Computed values

Lu3InS (lutetium indium sulfide) [Pm-3m] by HSE06 => average DOS within approximately ±0.2 eV of the Fermi level 0.380 states/eV per atom
PbCd2SeTe2 [Cm] by r2SCAN => volume per atom 36.4 Å^3/atom